First-principles data

Cleavage along a (100) plane doped with Ta at Mo sites in Mo (space group Im-3m) (Ta coverage 2.52 atoms nm⁻² or 1 per 4 primitive 1×1 cells, no net cell charge, cleavage through a 1.58 Å interlayer gap) was studied in r²SCAN+rVV10 on r²SCAN geometries (remark: the same calculation in r2SCAN missed its lab check; may be of another magnetic state; r2SCAN probably overstates the clean faces' magnetism), where its segregation energy per Ta atom from the bulk to the relaxed fracture surface (negative for an embrittler) equals 0.29 eV and its relative shift of the relaxed separation work from the pure-crystal value equals 1.6 %.